Computed values

Calculations on monoclinic Cr$_2$Ga$_2$SeS$_5$ in Cm (antiferromagnetic order between adjacent (001) planes) with PBEsol+SOC (remark: doubtful: it includes the strain energy of another functional's geometry) yield an energy relative to the FM-initialized state of 12.18 meV per Cr atom. Calculations on tetragonal CrGaBr$_2$F in P4/mmm (spin polarisation off) with RPA@r2SCAN (remark: doubtful: it includes the strain energy of another functional's geometry) yield an energy relative to the FM-initialized state of 2064 meV per Cr atom.